First-principles data

TASK on r²SCAN+rVV10 geometries run on 2H-MoTe2 (P63/mmc) with O on 2.08% of the Te sites (5.4×10²⁰ cm⁻³), bulk layered crystal, periodic array of neutral dopants, at the undoped r2SCAN+rVV10 lattice, no spin-orbit coupling (remark: not checked against measurements) finished: doping-induced energy shift of the bottom level of the split CB edge manifold = -0.048 eV, CB-edge spectral weight in the lowest split level = 13 %, energy of the second-lowest split conduction-band-edge level in the doped crystal relative to the undoped edge = 0.052 eV, spectral weight of the second-lowest sublevel of the split CBM = 79 %
RPBE run on single magnesium adatom at an A-type step, with its square microfacet, on Cu(111) (remark: the same calculation in r2SCAN+rVV10 missed its lab check on barriers) finished: hop barrier on the terrace at the top of the step = 0.022 eV, barrier to adatom hopping along the ascending step edge, on the lower terrace side = 0.150 eV, step-down diffusion barrier via the hopping mechanism, relative to the upper-edge site = 0.374 eV, ESB for a descending hop (descent transition state relative to terrace transition state) = 0.365 eV, E_a for step descent by exchange (initial state at the upper step edge) = 0.423 eV, ES barrier for descent by exchange, E_saddle(step) − E_saddle(terrace) = 0.413 eV
PBE0-D3(BJ)/SMD//B3LYP-D4 run on Ge–O scission by HF₂⁻(aq) in the Ge(OH)₃-OSiH₃ cluster representing the oxide of SiGe, associative attack at 1 molar etchant, with 4 more water molecules included explicitly (remark: this method missed its lab check) finished: Gibbs energy of activation at 25 °C taken as the largest increase from the reactants or any preceding minimum = 42.2 kJ mol⁻¹, log10(k_Eyring/s⁻¹) per bond at 25 °C with 1 mol/L etchant = 5.4
r²SCAN with a full core hole run on amorphous oxide of In and Zn in the atomic ratio 1:2, O atom (neighbours In at 2.04 Å (which has 5 O), Zn at 2.06 Å (5 O), Zn at 2.12 Å (4 O), In at 2.13 Å (5 O)), pristine structure from quench run 2, 1 eV line broadening, absolute energy scale set by the measured peak of ZnO (remark: such values missed their lab check; a learned potential made the glass) finished: O K-edge XANES peak energy (peak 5 of 5) = 545.9 eV